DFT results

formula & symmetry & case & method & result \\
\hline
iridium palladium silicide (IrPdSi2) & Pmc21, no. 26 & - & MACE-MPA-0 (machine-learned potential) & ΔHf -0.62 eV per atom \\
Sc-Hf-Pt-Al compound ScHfPt4Al2 & P-6m2, no. 187 & point defect Nb_Hf, 1 in every 4 substituted & DFT (r2SCAN) & near-Fermi-level density of states (DOS, window half-width ≈ 0.4 eV) 0.466 states/eV per atom \\
GeSe4Sn2 & C2/m, no. 12 & - & DFT (r2SCAN) & aggregate shear-wave velocity VS 1.797 km s⁻¹; θD from elastic constants 202.2 K \\
BiSbSe3 & Pmn21, no. 31 & nanosheet, number of layers: 2 & r²SCAN+D3(BJ) & electron band mass 0.19 m_0 \\
LaIrCoO6 & P312 & - & hybrid DFT (HSE06) & magnetic moment 0.33 μB/atom \\
BaRh2B2 & I4/mmm & - & hybrid DFT (HSE06) & near-Fermi-level density of states (DOS, window half-width ≈ 0.4 eV) 0.196 states/eV per atom \\
scandium hafnium nitride (Sc5HfN4) & - & (100)-oriented film, approximately 13 Å thick, indexed in the ordered unit cell, with In on the outermost Sc sites & DFT (PBEsol) & E_vac − EF 3.75 eV \\
Pt-Pd-Zn compound PtPdZn4 & C2/m, no. 12 & (100) surface, 16.2-Å-thick slab & HISS & calculated band gap 0.00 eV \\